First-principles data

| compound | space group | system | method | remark | result |
|---|---|---|---|---|---|
| adsorbate-free Si(001)-(2×1) strained biaxially by +1.5% in the surface plane | - | reaction In (second layer) + Si (top layer) → In (top layer) + Si (second layer) (direct exchange between the top two layers; the two bonded atoms swap places directly, with no adatom or vacancy to help), slab model with a 2.44 nm² lateral cell | r2SCAN+rVV10 | not checked against measurements | reaction energy ΔE -0.61 eV |
| substitutional S on the Rh site at the Σ3 (111)[1-10] symmetric tilt grain boundary of CsCl-type RhAl | - | solute coverage of one atom per 0.61 nm² | PBEsol | not checked against measurements; a lower, rearranged form isn't counted; the fracture surfaces are metastable | Rice-Wang change in cleavage work per impurity atom (negative when embrittling), impurity at its minimum-energy site on either cleaved surface -2.61 eV |
| AlBr on Al-terminated Al3Ta(110) | - | - | detailed balance with unit sticking on r2SCAN+rVV10//rev-vdW-DF2 | the same calculation in rev-vdW-DF2 missed its lab check on binding energies; the surface itself rearranges; some starts fell apart, so it may be short-lived | log10(k_des/s⁻¹) at 200 °C -3.0; log10(k_des/s⁻¹) at 300 °C 0.3; log10(k_des/s⁻¹) at 400 °C 2.6 |
| *MoH2 → *MoH + *H over Mo(111) | - | - | harmonic transition-state theory on RPBE//rev-vdW-DF2 | - | log10(kf/s⁻¹) at 200 °C 10.2; log10(kf/s⁻¹) at 300 °C 10.8; log10(kf/s⁻¹) at 400 °C 11.2; log10 of the site-normalized backward rate constant in s⁻¹ at unit coverages, 300 °C 11.4 |
| gas-phase reaction Cd(OiPr)2 → Cd(OH)(OiPr) + propene | - | - | ωB97M(2)//PBE0-D3(BJ) | not checked against measurements | ΔH^‡(298 K), single step 250.3 kJ/mol |
| Pt(MeCp)Me3 adsorbed on TiN(111), with a full layer of NH in the places of the next N | - | associative (non-dissociative) adsorption at 1.08 nm⁻² | r2SCAN+rVV10 | not checked against measurements; an idealized termination | electronic adsorption energy ΔE_ads, exothermic negative -0.73 eV |
| clean Ir(111) surface | - | Mg atom (bonded to 4 C, and to 3 Ir of the surface) of intact adsorbed MgCp2, at a coverage of 0.98/nm² | RPBE ΔSCF on r2SCAN+rVV10 geometries | not checked against measurements; partly dissociated, with a bond stretched by over 18% | core-level Mg 2p3/2 binding-energy shift (relative to Mg bonded to 10 C in gaseous MgCp2, after adding the adsorbate-free surface's work function) -0.80 eV |
| zinc-blende InP | - | missing In atom next to a missing P atom, charge +1, spin 1/2, about Cs symmetry, nucleus: In with 4 P at 2.54 to 2.57 Å, 2.56 Å from the atom with the most spin | r2SCAN on HSE06 geometries | - | Voronoi atomic spin population ρ -0.001 electrons |
| amorphous multicomponent oxide with In, Ga and Zn cations in a mole ratio of 4:2:3 | - | Ga atom (bonded to 5 O; 3.67 Å from the defect) at an O vacancy (charge +2; the missing O was bonded to 2 In and 2 Zn; nearest metals Zn at 2.3 Å, In at 2.5 Å, Zn at 2.6 Å, In at 3.1 Å and In at 3.3 Å) | r2SCAN | not checked against measurements; a learned potential made the glass; without the cell's charged background, about 0.2 eV higher per unit of positive charge; with the core hole its sign may differ | Ga 1s XPS binding energy shift (initial-state approximation) referenced to the mean of all Ga sites in the defect-free film 0.16 eV; initial-state contribution to the Ga 1s binding energy shift, referenced to the same atom with no defect present 0.15 eV |
| amorphous silicon oxycarbide with 9% C and no H (modelled as Si42C10O64) | - | reaction Si-O + NH3 → Si-NH2 + H-O of one molecule with one Si-O bond, at one 1.61 Å bond picked as typical, with the attacked Si bonded to 4 O, and the leaving O to 2 Si at an angle of 122° to the bond | r2SCAN+rVV10 | the glass is a bond-switching model | zero-point energy correction to the pre-reaction complex energy (relative to the free gas and the empty glass) 0.18 eV; transition-state ΔZPE with respect to the free molecule and the bare glass 0.03 eV |
| c-Si | - | substitutional Au atom next to interstitial C, charge -2, spin 1/2, about Cs symmetry, nucleus: Si with 4 Si at 2.33 to 2.37 Å, 3.29 Å from the atom with the most spin, mean of 2 alike | HSE06 | the isotropic part lacks core polarization | eigenvalue of A(²⁹Si) closest to zero -63.9 MHz; median-magnitude eigenvalue of A(²⁹Si) -64.5 MHz; silicon-29 hyperfine interaction along the principal axis of strongest coupling -82.4 MHz |
| the gas-phase dissociative electron attachment e⁻ + SnMe3F → SnMe3⁻ + F | - | - | ωB97M-V//ωB97X-D3(BJ) | not checked against measurements | thermochemical onset at 0 K 3.78 eV |
| Mg-doped rutile TiO2 with 1 Mg replacing Ti and 1 O vacancy per 16 formula units | - | most stable of the configurations tested, unstressed, monoclinic Cm | PBEsol | not checked against measurements | calculated electronic band gap 2.03 eV |
| NiSi2 | Fm-3m | free-standing 4.04 nm thick (111) film, 39 atomic layers, both faces Si-terminated and cut 0.78 Å above the next Ni layer | RPBE on rescaled r2SCAN geometries | not checked against measurements | energy per atom relative to the bulk crystal at 0 K 0.037 eV per atom; surface excess energy based on nominal area at 0 K 0.89 J m-2 |
| O-precovered Ru(0001) (0.25 ML, hcp sites, 2×2) | - | surface Ru atom (bonded to 9 Ru, and to C of the adsorbate; 1.1 Å below the adsorbate-free surface's top heavy atom) beside reacted GaEt3 (split into C4H10Ga (on Ru) and C2H5 (on Ru)), at a coverage of 0.99/nm² | r2SCAN ΔSCF on r2SCAN+rVV10 geometries | its lab check passed, but had no case like this; other products may be lower | Ru 3d5/2 core-electron binding energy (CEBE) from EF on a scale anchored to one measured line 279.57 eV; Ru 3d5/2 chemical shift referenced to the substrate's own Ru 3d5/2 line -0.43 eV; Ru 3d5/2 CLS in the initial-state approximation, relative to the substrate peak -0.37 eV; final-state term of ΔEB(Ru 3d5/2) relative to the substrate peak -0.06 eV |
| a-InGaZnO4 cooled at a rate of 3 × 10¹² K/s | - | O atom (neighbours Zn at 1.88 Å (which has 3 O), In at 2.10 Å (5 O), In at 2.17 Å (4 O); 4.32 Å from the defect) at an O vacancy holding one H (charge 0; as H on metal; the missing O was bonded to 1 In, 1 Ga and 1 Zn; nearest metals Zn at 1.7 Å, In at 2.0 Å, Ga at 2.4 Å, Ga at 3.4 Å and Ga at 3.6 Å) | r2SCAN | not checked against measurements; a learned potential made the glass; this form is never the stable one in HSE06 | one-third of the trace of the ¹⁷O hyperfine tensor -75.0 MHz; ¹⁷O hyperfine tensor eigenvalue closest to zero -61.0 MHz; ¹⁷O hyperfine principal value (intermediate in magnitude) -61.0 MHz; principal ¹⁷O HFCC (largest in magnitude) -103 MHz |
| amorphous Al2O3 with 7.2 OH/nm² | - | reaction O-H* + MoO2Cl2 → O-MoO2Cl* + HCl at a full inhibitor layer of HCOOH (bound by HCOOH + OH* → CHO2* + H2O; 4.5 per nm²), less one molecule per cell,, 1.11 nm² of surface per supercell | r2SCAN+rVV10 | an unconfirmed saddle; one patch of a glass that a learned potential made; the slab has a lower form | QTAIM charge of the reacting O atom at the transition state -1.44 e; QTAIM charge of the reacting H atom at the transition state 0.57 e; QTAIM charge of the reacting Mo atom at the transition state 2.60 e; QTAIM charge of the reacting Cl atom at the transition state -0.69 e |
| B/P co-doped amorphous silica (3 B and 2 P per 14 Si, Si28B6P4O75 supercell) | - | reaction B-O + HCl → B-Cl + H-O of one molecule with one B-O bond, at one 1.35 Å bond picked for a low product, with the attacked B bonded to 3 O, and the leaving O to 1 B and 1 Si at an angle of 134° to the bond, with the molecule beside it, before it reacts | r2SCAN+rVV10 | the glass is a bond-switching model | Bader atomic charge Q of the attacked boron centre 2.44 e; partial charge (Bader) on the leaving O -1.62 e; partial charge (Bader) on the molecule's Cl -0.37 e; QTAIM charge of the transferred H atom 0.37 e |
| doubly H-occupied O vacancy in amorphous indium gallium oxide (In/Ga = 2/1) | - | Fermi energy set to the CBM, with respect to ½O2 and ½H2 | DD-PBE0 | a learned potential made the glass; not checked against measurements | SD of E_form over sites (charge state +2) 0.41 eV; SD of E_form over sites (charge state 0) 0.16 eV |
| interstitial Mo solute atom in organically modified silicate glass (SiCOH) with two methyl groups to every three Si | - | charge state q = +1, electron chemical potential at midgap, average over the cells' most stable sites | HSE06 on r2SCAN geometries | not checked against measurements; the glass is a bond-switching model | insertion energy relative to an isolated Mo atom -1.28 eV |
| pristine AlN(10-10) | - | C atom (in CH3; bonded to 3 H, and to Al of the surface) of reacted AlMe2Cl (split into CH3AlCl (on Al and N) and CH3 (on Al)), at a coverage of 1.08/nm² | r2SCAN ΔSCF on r2SCAN+rVV10 geometries | not checked against measurements; other products may be lower | ΔBE(C 1s) vs. C bonded to 3 H and Al in AlMe2Cl(g) -2.43 eV; initial-state part of the C 1s shift (relative to C bonded to 3 H and Al in gaseous AlMe2Cl) -1.04 eV; final-state (screening) part of the C 1s shift (relative to C bonded to 3 H and Al in gaseous AlMe2Cl) -1.39 eV |
| NiSi | Pnma | vacancy-assisted Fe migration, Ni sublattice, paired with V_Ni, lattice parameters b < a < c | r2SCAN | - | QTAIM (Bader) net atomic charge of Fe at the saddle point -0.48 e; μ(Fe) at the transition state 0.0 μ_B; relaxation volume ΔV_rel at the transition state -1.5 Å³; nearest iron-silicon distance at the transition state 2.22 Å; nearest iron-nickel distance at the transition state 2.63 Å |
| polar orthorhombic (Pca21) HfO2 with Y on 12.5% of the cation sites and Ta on 12.5% of the cation sites | - | zero external stress, single Hf24Y4Ta4O64 SQS cell, lowest-lying free (unconstrained) switching path found, 32-f.u. cell | PBEsol | not checked against measurements | ferroelectric switching barrier 40.1 meV per formula unit |
| dried a-SiO2 with strained, exposed Si atoms and 1.4 free OH groups per nm² | - | Ta atom (in C8H24N4Ta; bonded to 4 N, and to O of the surface) of reacted Ta(NMe2)5 (split into C8H24N4Ta (on O) and C2H6N (on Si)), at a coverage of 0.69/nm² | r2SCAN+rVV10 | one small patch, and a learned potential made the glass; the surface is metastable, as it has a lower form; other products may be lower | shortest Ta–N bond length 1.95 Å; Ta-N bond length (max) 2.04 Å; tantalum–oxygen bond distance to the surface 2.04 Å; Δz above the uppermost heavy atom of the adsorbate-free surface 1.2 Å |
| gas-phase reaction Pt(CH3)2(CO)2 → Pt(CH3)2(CO) + CO | - | - | a collision-limit estimate on ωB97M-V//PBE0-D3(BJ) with Lindemann falloff | not checked against measurements | log10 of the upper-bound rate coefficient in s⁻¹ (300 °C, 100 Pa N2 buffer gas) 4.1 |
| O vacancy near the interface of SiO2 on both polar faces of 4H-SiC | - | 0.7 Å into the amorphous SiO2 from interface 2, the C face, (000-1), of 4H-SiC against SiO2, at a site bonded to 1 C + 1 Si, Fermi level at the VBM of 4H-SiC, against O2 molecules | r2SCAN | one site in one model; the defect moves or rebonds away from this site; not checked against measurements | E_form(q = -2) 9.47 eV |
| gas-phase dissociation Rh(acac)(C2H4)⁻ → Rh(acac)⁻ + C2H4 | - | acac: acetylacetonato | ωB97M-V//ωB97X-D3(BJ) | not checked against measurements; a ground state's spin is unsure; spin-contaminated | E_diss at 0 K 2.25 eV |
| the gas-phase dissociative electron attachment e⁻ + Si(NMe2)(OEt) → Si(OEt) + NMe2⁻ | - | - | r2SCAN-D4//ωB97X-D3(BJ) | not checked against measurements | thermochemical onset at 0 K 3.32 eV |
| germanium replacing one host atom in the outermost plane of the copper (111) surface | - | - | rev-vdW-DF2 | - | height of the germanium atom over the uppermost atoms of the pristine surface 0.30 Å; shift of Ge from its lattice site 0.30 Å; closest germanium–copper contact distance 2.57 Å; Bader charge on Ge -0.01 e; largest shift in a host atom's position 0.02 Å |
| tetragonal (P42/nmc) Hf0.5Zr0.5O2 with La on 3.12% of the cation sites, Gd on 3.12% of the cation sites and compensating vacancies on 1.56% of the O sites | - | stress-free, one quasi-random Hf15Zr15LaGdO63 cell | LDA | not checked against measurements; the tetragonal cell is distorted, and is tetragonal only on average; the cell is held, and may deform if free | ⟨ε∞⟩ 5.31 |
| YPdGe | Imm2 | r2SCAN-relaxed structure, a < c < b | r2SCAN | - | Fermi velocity averaged over the Fermi surface 4.94 ×10⁵ m/s |
| bare (010) surface of β-Ga2O3 | - | ligand transfer O* + PCl3 → O-PCl2* + Cl*, which hands Cl to a top Ga atom (originally bonded to 3 O), periodic surface cell, 1.37 nm² in area | r2SCAN+rVV10 | not checked against measurements; no saddle was found; the barrier from the intact adsorbed state is unknown; the surface is metastable, as it has a lower form | activation energy from the initial state 0.00 eV |